Calculated properties

Task: estimate the r2SCAN with HSE06 band edges result for C_Si in FeSi-type RuSi (at the chemical potential limit most favorable to the defect).
Answer: midgap formation energy 2.53 eV

Task: estimate the r2SCAN with HSE06 band edges result for Cl on O's site in witherite (BaCO3) (space group Pnma) (site 4c at 0.09 0.25 0.6, in the growth that favours it most).
Answer: midgap formation energy 2.67 eV